DFT results

Formula & Symmetry & System & Theory & Remark & Result \\
\hline
Cu$_{3}$AsTe$_{4}$ & No. 121 & Bi atom occupying an As lattice site, substitution level 1/4 & r2SCAN meta-GGA & - & substitution energy -0.13 eV \\
Sr$_{2}$CaMg$_{3}$ & No. 123 & (110) facet, t$_{film}$ = 8.6 Å & r2SCAN meta-GGA & - & surface energy 0.56 J/m2 \\
pyrite-type GeN$_{2}$ & - & - & HSE06 hybrid DFT & - & theoretical widest gap near the Fermi level 3.895 eV; theoretical gap between filled and empty levels 3.895 eV \\
Na$_{2}$CdGeO$_{4}$ & No. 82 & neutral Ge-on-Na antisite defect (site 1 of 2), 40-atom supercell, elemental reference states & HSE06 hybrid DFT & doubtful: it includes the strain energy of another functional's geometry & formation energy 4.26 eV \\
Fe$_{3}$Al & No. 225 & - & PBEsol+DMFT & - & largest lasting moment of a d shell in the paramagnet 2.211 μB; largest instantaneous moment of a d shell 2.538 μB \\
La$_{2}$Au$_{3}$Al$_{4}$Ge & No. 21 & Si atom occupying an Al lattice site (site 3 of 3), substitution level 1/12 & HISS & - & density of states within about 0.4 eV of the Fermi level 0.290 states/eV per atom \\
Ba$_{3}$Sr & No. 187 & (11$\bar{2}$0) facet, t$_{film}$ = 4.3 Å & HSE06 hybrid DFT & - & density of states within about 0.2 eV of the Fermi level 1.753 states/eV per atom \\
Ag$_{2}$HgBr$_{4}$ & No. 121 & - & HSE06 hybrid DFT & - & theoretical widest gap near the Fermi level 2.372 eV; theoretical gap between filled and empty levels 2.372 eV \\